Simulation summary

| Compound | Space group | Case | Functional | Remark | Result |
|---|---|---|---|---|---|
| PdIn | Pm-3m | +2% biaxial strain in the (111) plane, other dimensions held | DFT (PBEsol) | without LO-TO splitting | highest Γ-point phonon frequency 141 cm^-1 |
| Ga3B4As7 | R3m, No. 160 | - | PET-OMat-S (machine-learned potential) | - | lowest zone-center optical phonon frequency (negative if imaginary) 40.35 cm^-1; average lattice thermal conductivity at 300 K 22.82 W/m·K; 300 K lattice thermal conductivity (LTC) transverse to the c axis 28.25 W/m·K; lattice thermal conductivity parallel to c (300 K) 11.95 W/m·K; direction-averaged lattice contribution to the thermal conductivity at 300 K with every element isotopically pure 23.41 W/m·K |
| Sc2TiZn6 | P6/mmm, No. 191 | - | WC | - | density of electronic states g(E) within roughly 0.2 eV on either side of the Fermi level 0.726 states/eV per atom; near-EF spin polarization -12.09 %; max. atomic spin moment ms 0.453 μ_B |
| Sc2InAlN4 | Cmmm, No. 65 | - | PET-OMAD-S+D3(BJ) (machine-learned potential) | - | lowest zone-center optical phonon frequency (negative if imaginary) 149.2 cm^-1; average lattice thermal conductivity at 300 K 10.38 W/m·K; direction-averaged lattice contribution to the thermal conductivity at 300 K with every element isotopically pure 10.39 W/m·K |
| MgZnTe2 | P-4m2, No. 115 | under uniaxial strain of +2.4% in the [001] direction | HSE06 hybrid DFT | - | calculated Eg (direct) 2.446 eV |
| Sn2Ge2Te5Se3 | P1, No. 1 | - | HSE06 hybrid DFT | doubtful: it includes the strain energy of another functional's geometry | formation energy from the elements -0.15 eV per atom |
| MnAlSn | Pnma, No. 62 | -1.6% equibiaxial strain in (001) | r2SCAN meta-GGA | - | mean atomic volume 15.1 Å^3/atom |
| WTaAl2 | Cmmm, No. 65 | - | HSE06 hybrid DFT | without LO-TO splitting | highest Γ-point phonon frequency 361 cm^-1 |
| NbTaMo4 | Cmmm, No. 65 | +3% shear deformation between [100] and [001] | r2SCAN meta-GGA | - | lowest zone-center optical phonon frequency (negative if imaginary) 159.4 cm^-1 |
| inverse Heusler Mn2FeAl | - | lattice fixed to that of Mn2FeGa | HSE06 hybrid DFT | - | density of electronic states g(E) within roughly 0.2 eV on either side of the Fermi level 0.380 states/eV per atom; near-EF spin polarization -40.12 %; max. atomic spin moment ms 4.314 μ_B |
| Sc3SiTe2 | Immm, No. 71 | - | HSE06 hybrid DFT | - | lowest zone-center optical phonon frequency (negative if imaginary) 74.87 cm^-1 |
| Pb2HgZn3Te6 | P3m1 | - | MS0 | doubtful: it includes the strain energy of another functional's geometry | formation energy from the elements -0.29 eV per atom |
| Sr2RhGa | R3m, No. 160 | - | PBEsol+DMFT | - | largest lasting magnetic moment of any d shell in the paramagnetic regime 0.053 μ_B; maximum instantaneous local moment of a d shell 1.053 μ_B; quasiparticle mass renormalisation 1.026 |
| Mg2La2Ag2Si3Ge | C2, No. 5 | - | r²SCAN+SOC | - | formation energy from the elements -0.53 eV per atom |
| Cs2LiInF6 | P-3m1, No. 164 | - | r2SCAN meta-GGA | - | CBM effective mass 0.59 m_0 |
| BeCd3Te4 | I-42m, No. 121 | - | DFT (PBEsol) | - | lowest zone-center optical phonon frequency (negative if imaginary) 39.98 cm^-1 |